DFT results

tetragonal ordered Ti2CoAl0.5Ga2.5 in I4mm, #107 by PBEsol → mixing energy relative to Ti2CoAl3 and Ti2CoGa3 in the P4/mmm structure -11.96 meV per atom, νH 0.267, polycrystalline longitudinal sound velocity 6.044 km/s, polycrystalline shear wave velocity 3.407 km/s, Debye temperature (elastic) 468.8 K